Computed values

VRhTe (space group F-43m, no. 216) was studied in r²SCAN, where its bulk modulus equals 124 GPa.
Within MACE-MPA-0 (machine-learned potential), YSi3 (space group I4/mmm, no. 139) is found to have a bulk modulus of 95 GPa.
MoAu7 (space group P-6m2, no. 187) was studied in HSE06, where its bulk modulus equals 163 GPa.
Within PBEsol, Ta3Hf4 (space group I4/mmm, no. 139) is found to have a bulk modulus of 135 GPa.
CaCoNi2Ga4 (space group R-3m, no. 166) was studied in MACE-MPA-0 (machine-learned potential), where its bulk modulus equals 81 GPa.
K2HgGeSe4 (space group I-42m, no. 121) was studied in MACE-MPA-0+D3(BJ) (machine-learned potential), where its bulk modulus equals 26 GPa.
Within PBEsol, La3Cu2Ga4 (space group C2/m, no. 12) is found to have a bulk modulus of 69 GPa.
Co4Ni3Ag (space group P-4m2, no. 115) was studied in MACE-MPA-0 (machine-learned potential), where its bulk modulus equals 178 GPa.
In2Au2Sn3 (space group I4/mmm, no. 139) was studied in PET-OMat-S (machine-learned potential), where its bulk modulus equals 49 GPa.
Within SevenNet-l3i5 (machine-learned potential), Au4Mg3 (space group Immm, no. 71) is found to have a bulk modulus of 88 GPa.
Within r²SCAN, CsNa2Bi (space group Fm-3m, no. 225) is found to have a bulk modulus of 17 GPa.
TiPdSi (space group P-62m, no. 189) was studied in MACE-MPA-0 (machine-learned potential), where its bulk modulus equals 151 GPa.